DFT results

reaction WO2Cl2 + (CH3)2NNH2 → WO2(CH3N(CH3)NH)Cl + HCl in the gas phase
functional: transition-state theory with Eckart tunneling on ωB97M-V//ωB97X-D3(BJ)
remark: this method missed its lab check on rates
log10 P_rxn (per collision, T = 100 °C, high-pressure limit): -7.6
log10 P_rxn (per collision, T = 200 °C, high-pressure limit): -7.3
log10 P_rxn (per collision, T = 300 °C, high-pressure limit): -7.1
log10 P_rxn (per collision, T = 400 °C, high-pressure limit): -7.0

gas-phase reaction VOCl3 + H2O2 → VO(OOH)Cl2 + HCl
functional: transition-state theory with Eckart tunneling on ωB97M-V//ωB97X-D3(BJ)
remark: this method missed its lab check on rates
log10 P_rxn (per collision, T = 100 °C, high-pressure limit): -11.9
log10 P_rxn (per collision, T = 200 °C, high-pressure limit): -10.5
log10 P_rxn (per collision, T = 300 °C, high-pressure limit): -9.5
log10 P_rxn (per collision, T = 400 °C, high-pressure limit): -8.8

gas-phase protolysis Cu(iPr-amd) + HN(CH3)2 → Cu(N(CH3)2) + HiPr-amd, HiPr-amd: N,N'-diisopropylacetamidine, iPr-amd: N,N'-diisopropylacetamidinate
functional: transition-state theory with Eckart tunneling on ωB97M-V//ωB97X-D3(BJ)
remark: this method missed its lab check on rates; in ωB97M-V at 300 °C it's limited by the products' separation, so only an upper bound; overstated, as the saddle lies below the reactants; the pair may be trapped as a complex
log10 P_rxn (per collision, T = 100 °C, high-pressure limit): -10.5
log10 P_rxn (per collision, T = 200 °C, high-pressure limit): -8.0
log10 P_rxn (per collision, T = 300 °C, high-pressure limit): -6.4
log10 P_rxn (per collision, T = 400 °C, high-pressure limit): -5.3

gas-phase protolysis Ir(CH2CHCHCH2)Cp + HCl → Ir(CH2CHCHCH2)Cl + CpH
functional: transition-state theory with Eckart tunneling on ωB97M-V//ωB97X-D3(BJ)
remark: this method missed its lab check on rates
log10 P_rxn (per collision, T = 100 °C, high-pressure limit): -20.8
log10 P_rxn (per collision, T = 200 °C, high-pressure limit): -17.2
log10 P_rxn (per collision, T = 300 °C, high-pressure limit): -14.8
log10 P_rxn (per collision, T = 400 °C, high-pressure limit): -13.1

gas-phase ligand-exchange reaction Ti(CH3)Cl3 + AlCl3 → TiCl4 + Al(CH3)Cl2
functional: transition-state theory with Eckart tunneling on ωB97M-V//ωB97X-D3(BJ)
remark: not checked against measurements; overstated, as the saddle lies below the reactants
log10 P_rxn (per collision, T = 100 °C, high-pressure limit): -5.7
log10 P_rxn (per collision, T = 200 °C, high-pressure limit): -5.7
log10 P_rxn (per collision, T = 300 °C, high-pressure limit): -5.7
log10 P_rxn (per collision, T = 400 °C, high-pressure limit): -5.7

gas-phase reaction InCl3 + CH3SH → In(CH3S)Cl2 + HCl
functional: transition-state theory with Eckart tunneling on ωB97M-V//ωB97X-D3(BJ)
remark: this method missed its lab check on rates
log10 P_rxn (per collision, T = 100 °C, high-pressure limit): -4.7
log10 P_rxn (per collision, T = 200 °C, high-pressure limit): -4.7
log10 P_rxn (per collision, T = 300 °C, high-pressure limit): -4.7
log10 P_rxn (per collision, T = 400 °C, high-pressure limit): -4.7

gas-phase insertion Ti(CH3)2Cp2 + SiCl2 → Ti(SiCl2CH3)(CH3)Cp2
functional: transition-state theory with Eckart tunneling on ωB97M-V//ωB97X-D3(BJ)
remark: this method missed its lab check on rates; overstated, as the saddle lies below the reactants; may be far slower at low pressure
log10 P_rxn (per collision, T = 100 °C, high-pressure limit): -4.2
log10 P_rxn (per collision, T = 200 °C, high-pressure limit): -4.6
log10 P_rxn (per collision, T = 300 °C, high-pressure limit): -4.8
log10 P_rxn (per collision, T = 400 °C, high-pressure limit): -5.0

gas-phase protolysis Sc(MeCp)3 + N2H4 → Sc(NH2NH)(MeCp)2 + MeCpH, MeCpH: 1-methylcyclopentadiene
functional: transition-state theory with Eckart tunneling on ωB97M-V//ωB97X-D3(BJ)
remark: this method missed its lab check on rates
log10 P_rxn (per collision, T = 100 °C, high-pressure limit): -9.1
log10 P_rxn (per collision, T = 200 °C, high-pressure limit): -8.5
log10 P_rxn (per collision, T = 300 °C, high-pressure limit): -8.0
log10 P_rxn (per collision, T = 400 °C, high-pressure limit): -7.6

gas-phase ligand-exchange reaction ZrH2Cl2 + SiH4 → ZrH3Cl + SiH3Cl
functional: transition-state theory with Eckart tunneling on ωB97M-V//ωB97X-D3(BJ)
remark: not checked against measurements
log10 P_rxn (per collision, T = 100 °C, high-pressure limit): -19.0
log10 P_rxn (per collision, T = 200 °C, high-pressure limit): -15.9
log10 P_rxn (per collision, T = 300 °C, high-pressure limit): -13.9
log10 P_rxn (per collision, T = 400 °C, high-pressure limit): -12.5

the gas-phase protolysis GaHF2 + H2 → GaH2F + HF
functional: transition-state theory with Eckart tunneling on ωB97M-V//ωB97X-D3(BJ)
remark: this method missed its lab check on rates
log10 P_rxn (per collision, T = 100 °C, high-pressure limit): -17.3
log10 P_rxn (per collision, T = 200 °C, high-pressure limit): -14.3
log10 P_rxn (per collision, T = 300 °C, high-pressure limit): -12.4
log10 P_rxn (per collision, T = 400 °C, high-pressure limit): -11.0

gas-phase protolysis SiH(N(CH3)2)3 + CH3SH → SiH(N(CH3)2)2(SCH3) + HN(CH3)2
functional: transition-state theory with Eckart tunneling on ωB97M-V//ωB97X-D3(BJ)
remark: this method missed its lab check on rates; part of the path wasn't followed, so the barrier may be higher
log10 P_rxn (per collision, T = 100 °C, high-pressure limit): -16.3
log10 P_rxn (per collision, T = 200 °C, high-pressure limit): -14.1
log10 P_rxn (per collision, T = 300 °C, high-pressure limit): -12.7
log10 P_rxn (per collision, T = 400 °C, high-pressure limit): -11.7

vapor-phase oxidative addition (OA) step CuI + CH3OH → CuH(CH3O)I
functional: transition-state theory with Eckart tunneling on ωB97M-V//ωB97X-D3(BJ)
remark: this method missed its lab check on rates; needs a change of spin, so may be far slower; may be far slower at low pressure; a path in another spin may be far faster
log10 reaction probability per collision (100 °C, triplet channel, high-pressure limit): -43.4
log10 reaction probability per collision (200 °C, triplet channel, high-pressure limit): -35.0
log10 reaction probability per collision (300 °C, triplet channel, high-pressure limit): -29.5
log10 reaction probability per collision (400 °C, triplet channel, high-pressure limit): -25.5

gas-phase reaction between Si(CH3)4 and NH2 yielding Si(CH2)(CH3)3 and NH3 by abstraction
functional: transition-state theory with Eckart tunneling on ωB97M-V//ωB97X-D3(BJ)
log10 P_rxn (per collision, T = 100 °C, high-pressure limit): -7.1
log10 P_rxn (per collision, T = 200 °C, high-pressure limit): -6.5
log10 P_rxn (per collision, T = 300 °C, high-pressure limit): -6.0
log10 P_rxn (per collision, T = 400 °C, high-pressure limit): -5.6

insertion reaction Nb(CH3)3Cl2 + SiF2 → Nb(SiF2CH3)(CH3)2Cl2 in the gas phase
functional: transition-state theory with Eckart tunneling on ωB97M-V//ωB97X-D3(BJ)
remark: this method missed its lab check on rates; overstated, as the saddle lies below the reactants; may be far slower at low pressure
log10 P_rxn (per collision, T = 100 °C, high-pressure limit): -3.5
log10 P_rxn (per collision, T = 200 °C, high-pressure limit): -3.6
log10 P_rxn (per collision, T = 300 °C, high-pressure limit): -3.7
log10 P_rxn (per collision, T = 400 °C, high-pressure limit): -3.8

the gas-phase ligand exchange HfH(CH3O)3 + AlH3 → HfH2(CH3O)2 + AlH2(CH3O)
functional: transition-state theory with Eckart tunneling on ωB97M-V//ωB97X-D3(BJ)
remark: not checked against measurements; in ωB97M-V at 300 °C it's limited by the products' separation, so only an upper bound; overstated, as the saddle lies below the reactants; the pair may be trapped as a complex
log10 P_rxn (per collision, T = 100 °C, high-pressure limit): -4.5
log10 P_rxn (per collision, T = 200 °C, high-pressure limit): -3.0
log10 P_rxn (per collision, T = 300 °C, high-pressure limit): -2.1
log10 P_rxn (per collision, T = 400 °C, high-pressure limit): -1.6

the gas-phase insertion HfF4 + SiHCl → Hf(SiHClF)F3
functional: transition-state theory with Eckart tunneling on ωB97M-V//ωB97X-D3(BJ)
remark: this method missed its lab check on rates; in ωB97M-V at 300 °C it's limited by collisions, so only an upper bound; overstated, as the saddle lies below the reactants; may be far slower at low pressure
log10 P_rxn (per collision, T = 100 °C, high-pressure limit): 0.0
log10 P_rxn (per collision, T = 200 °C, high-pressure limit): 0.0
log10 P_rxn (per collision, T = 300 °C, high-pressure limit): 0.0
log10 P_rxn (per collision, T = 400 °C, high-pressure limit): -0.1

insertion reaction SiH2Cl2 + GeH2 → GeH2ClSiH2Cl in the gas phase
functional: transition-state theory with Eckart tunneling on ωB97M-V//ωB97X-D3(BJ)
remark: this method missed its lab check on rates; may be far slower at low pressure
log10 P_rxn (per collision, T = 100 °C, high-pressure limit): -6.2
log10 P_rxn (per collision, T = 200 °C, high-pressure limit): -5.8
log10 P_rxn (per collision, T = 300 °C, high-pressure limit): -5.5
log10 P_rxn (per collision, T = 400 °C, high-pressure limit): -5.3

the gas-phase ligand exchange SiH(CH2CH3)2(CH3) + Zn(C2H5)2 → SiH(CH2CH3)3 + Zn(C2H5)(CH3)
functional: transition-state theory with Eckart tunneling on ωB97M-V//ωB97X-D3(BJ)
remark: not checked against measurements
log10 P_rxn (per collision, T = 100 °C, high-pressure limit): -33.0
log10 P_rxn (per collision, T = 200 °C, high-pressure limit): -27.7
log10 P_rxn (per collision, T = 300 °C, high-pressure limit): -24.2
log10 P_rxn (per collision, T = 400 °C, high-pressure limit): -21.7

protolytic cleavage of a ligand from ReCl5 by CH3CH(CH3)OH yielding Re(CH3CH(CH3)O)Cl4 and HCl in the gas phase
functional: transition-state theory with Eckart tunneling on ωB97M-V//ωB97X-D3(BJ)
remark: this method missed its lab check on rates; strong spin-orbit coupling is left out
log10 P_rxn (per collision, T = 100 °C, high-pressure limit): -4.9
log10 P_rxn (per collision, T = 200 °C, high-pressure limit): -5.2
log10 P_rxn (per collision, T = 300 °C, high-pressure limit): -5.3
log10 P_rxn (per collision, T = 400 °C, high-pressure limit): -5.4

gas-phase abstraction reaction Al(CH3CH(CH3)O)(CH3)2 + H → Al(CH3C(CH3)O)(CH3)2 + H2
functional: transition-state theory with Eckart tunneling on ωB97M-V//ωB97X-D3(BJ)
log10 P_rxn (per collision, T = 100 °C, high-pressure limit): -6.0
log10 P_rxn (per collision, T = 200 °C, high-pressure limit): -5.3
log10 P_rxn (per collision, T = 300 °C, high-pressure limit): -4.9
log10 P_rxn (per collision, T = 400 °C, high-pressure limit): -4.5

gas-phase ligand exchange Cu(iPr-amd) + SiH2Cl2 → CuH + SiHCl2N(C(CH3)(NCH(CH3)2))(CH(CH3)2), iPr-amd: N,N'-diisopropylacetamidinate
functional: transition-state theory with Eckart tunneling on ωB97M-V//ωB97X-D3(BJ)
remark: not checked against measurements; overstated, as the saddle lies below the reactants
log10 P_rxn (per collision, T = 100 °C, high-pressure limit): -6.3
log10 P_rxn (per collision, T = 200 °C, high-pressure limit): -6.4
log10 P_rxn (per collision, T = 300 °C, high-pressure limit): -6.5
log10 P_rxn (per collision, T = 400 °C, high-pressure limit): -6.5

the gas-phase protolysis Sc(Me-amd)Cp2 + N2H4 → Sc(Me-amd)(NH2NH)Cp + CpH, Me-amd: N,N'-dimethylacetamidinate
functional: transition-state theory with Eckart tunneling on ωB97M-V//ωB97X-D3(BJ)
remark: this method missed its lab check on rates
log10 P_rxn (per collision, T = 100 °C, high-pressure limit): -19.5
log10 P_rxn (per collision, T = 200 °C, high-pressure limit): -16.8
log10 P_rxn (per collision, T = 300 °C, high-pressure limit): -14.9
log10 P_rxn (per collision, T = 400 °C, high-pressure limit): -13.5

the gas-phase ligand exchange SiH2I2 + SiCl(CH3)3 → SiH2ClI + SiI(CH3)3
functional: transition-state theory with Eckart tunneling on ωB97M-V//ωB97X-D3(BJ)
remark: not checked against measurements
log10 P_rxn (per collision, T = 100 °C, high-pressure limit): -28.5
log10 P_rxn (per collision, T = 200 °C, high-pressure limit): -23.6
log10 P_rxn (per collision, T = 300 °C, high-pressure limit): -20.5
log10 P_rxn (per collision, T = 400 °C, high-pressure limit): -18.3

vapor-phase oxidative addition (OA) step Ir(CH2CHCH2)(CO)3 + HI → IrH(CH2CHCH2)I(CO)3
functional: transition-state theory with Eckart tunneling on ωB97M-V//ωB97X-D3(BJ)
remark: this method missed its lab check on rates; part of the path wasn't followed, so the barrier may be higher; may be far slower at low pressure
log10 P_rxn (per collision, T = 100 °C, high-pressure limit): -10.3
log10 P_rxn (per collision, T = 200 °C, high-pressure limit): -8.9
log10 P_rxn (per collision, T = 300 °C, high-pressure limit): -8.0
log10 P_rxn (per collision, T = 400 °C, high-pressure limit): -7.4

the gas-phase abstraction Al(C2H5)3 + CF3 → Al(C2H4)(C2H5)2 + CHF3
functional: transition-state theory with Eckart tunneling on ωB97M-V//ωB97X-D3(BJ)
log10 P_rxn (per collision, T = 100 °C, high-pressure limit): -6.6
log10 P_rxn (per collision, T = 200 °C, high-pressure limit): -6.4
log10 P_rxn (per collision, T = 300 °C, high-pressure limit): -6.2
log10 P_rxn (per collision, T = 400 °C, high-pressure limit): -6.0

the gas-phase abstraction MoO2(acac)2 + OH → MoO2(CH3C(O)CHC(CH2)O)(acac) + H2O, acac: acetylacetonate
functional: transition-state theory with Eckart tunneling on ωB97M-V//ωB97X-D3(BJ)
remark: not checked against measurements; overstated, as the saddle lies below the reactants
log10 P_rxn (per collision, T = 100 °C, high-pressure limit): -3.5
log10 P_rxn (per collision, T = 200 °C, high-pressure limit): -3.7
log10 P_rxn (per collision, T = 300 °C, high-pressure limit): -3.8
log10 P_rxn (per collision, T = 400 °C, high-pressure limit): -3.8

gas-phase reaction SiFI3 + HI → SiI4 + HF
functional: transition-state theory with Eckart tunneling on ωB97M-V//ωB97X-D3(BJ)
remark: this method missed its lab check on rates
log10 P_rxn (per collision, T = 100 °C, high-pressure limit): -30.2
log10 P_rxn (per collision, T = 200 °C, high-pressure limit): -24.6
log10 P_rxn (per collision, T = 300 °C, high-pressure limit): -21.0
log10 P_rxn (per collision, T = 400 °C, high-pressure limit): -18.5

gas-phase reaction SiHI2OH + H2O → SiI2(OH)2 + H2
functional: transition-state theory with Eckart tunneling on ωB97M-V//ωB97X-D3(BJ)
remark: this method missed its lab check on rates
log10 P_rxn (per collision, T = 100 °C, high-pressure limit): -22.3
log10 P_rxn (per collision, T = 200 °C, high-pressure limit): -18.8
log10 P_rxn (per collision, T = 300 °C, high-pressure limit): -16.4
log10 P_rxn (per collision, T = 400 °C, high-pressure limit): -14.7

gas-phase ligand-exchange reaction WBr5 + SiCl4 → WBr4Cl + SiBrCl3
functional: transition-state theory with Eckart tunneling on ωB97M-V//ωB97X-D3(BJ)
remark: not checked against measurements; strong spin-orbit coupling is left out
log10 P_rxn (per collision, T = 100 °C, high-pressure limit): -19.2
log10 P_rxn (per collision, T = 200 °C, high-pressure limit): -16.5
log10 P_rxn (per collision, T = 300 °C, high-pressure limit): -14.7
log10 P_rxn (per collision, T = 400 °C, high-pressure limit): -13.4

gas-phase oxidative addition of NH3 to the iridium complex Ir(hfac)(CO)2, yielding IrH(hfac)(NH2)(CO)2, hfac: hexafluoroacetylacetonate
functional: transition-state theory with Eckart tunneling on ωB97M-V//ωB97X-D3(BJ)
remark: this method missed its lab check on rates; may be far slower at low pressure
log10 P_rxn (per collision, T = 100 °C, high-pressure limit): -23.0
log10 P_rxn (per collision, T = 200 °C, high-pressure limit): -19.0
log10 P_rxn (per collision, T = 300 °C, high-pressure limit): -16.4
log10 P_rxn (per collision, T = 400 °C, high-pressure limit): -14.5

gas-phase protolysis Rh(hfac)(CO)2 + CH3CH(CH3)OH → Rh(CH3CH(CH3)O)(CO)2 + Hhfac, Hhfac: hexafluoroacetylacetone (enol), hfac: hexafluoroacetylacetonate
functional: transition-state theory with Eckart tunneling on ωB97M-V//ωB97X-D3(BJ)
remark: this method missed its lab check on rates; a lower saddle may exist
log10 P_rxn (per collision, T = 100 °C, high-pressure limit): -24.6
log10 P_rxn (per collision, T = 200 °C, high-pressure limit): -20.8
log10 P_rxn (per collision, T = 300 °C, high-pressure limit): -18.2
log10 P_rxn (per collision, T = 400 °C, high-pressure limit): -16.5

gas-phase reaction Si(CH3)4 + N2H4 → Si(CH3)3(NHNH2) + CH4
functional: transition-state theory with Eckart tunneling on ωB97M-V//ωB97X-D3(BJ)
remark: this method missed its lab check on rates
log10 P_rxn (per collision, T = 100 °C, high-pressure limit): -33.6
log10 P_rxn (per collision, T = 200 °C, high-pressure limit): -27.5
log10 P_rxn (per collision, T = 300 °C, high-pressure limit): -23.5
log10 P_rxn (per collision, T = 400 °C, high-pressure limit): -20.6